DFT results

C6Br4O6Ru2 [C2/m] (at 2 GPa) was studied in PBE0, where its calculated direct gap E_g,dir equals 4.245 eV.
C27H20OS2 [P-1] was studied in DFT (r2SCAN), where its calculated direct gap E_g,dir equals 1.969 eV.
ordered Sr0.5Ca0.5Mg2Al2N4 [P1] (+2.25% biaxial (001) strain at constant perpendicular cell length) was studied in r²SCANh, where its calculated direct gap E_g,dir equals 3.507 eV.
Within hybrid DFT (HSE06), AgPS [Pnma] (at 1.5 GPa) is found to have a calculated direct gap E_g,dir of 1.077 eV.
Within MN15, BSe [Fmm2] is found to have a calculated direct gap E_g,dir of 5.625 eV.
Within WC, C4H16Cl6N2Pt [Immm] (-2.4% uniaxial strain along [100], other dimensions held) is found to have a calculated direct gap E_g,dir of 2.146 eV.
Within HISS+SOC, orthorhombic perovskite BaTiO3 (+1.8% [001]/[010] shear strain) is found to have a calculated direct gap E_g,dir of 5.006 eV. Experimentally, unstrained BaTiO3 (tetragonal, P4mm) has a smallest direct gap of 3.05 eV (single crystal, 298 K, from k^2 extrapolation, optical absorption edge).
YAuSTe [R-3m] was studied in HSE06+D3(BJ), where its calculated direct gap E_g,dir equals 0.615 eV.